First-principles data

When trigonal Ga2S (space group No. 164) is calculated with HSE06+D3, the total magnetic moment per atom is 0.00 μ_B/atom.

We ran DFT-r2SCAN on monoclinic AgAsGa2P4Si2 (space group No. 5) and found that its total magnetic moment per atom is 0.00 μ_B/atom.

We ran DFT-r2SCAN on Cu2MgO4 (space group Pca21) and found that its total magnetic moment per atom is 0.00 μ_B/atom.

When monoclinic OsPtSb2Zr2 (space group No. 11) is calculated with DFT-r2SCAN, the total magnetic moment per atom is 0.00 μ_B/atom.

We ran r2SCAN+rVV10 on orthorhombic CsGa2KO4 (space group No. 61) and found that its total magnetic moment per atom is 0.00 μ_B/atom.

When hexagonal MoN2Ta (space group No. 187) is calculated with DFT-r2SCAN, the total magnetic moment per atom is 0.00 μ_B/atom.

When rhombohedral Bi2O3 (space group No. 167) is calculated with DFT-HSE06, the total magnetic moment per atom is 0.00 μ_B/atom.

We ran DFT-r2SCAN on orthorhombic Ba2S3Zn (space group No. 62) and found that its total magnetic moment per atom is 0.00 μ_B/atom.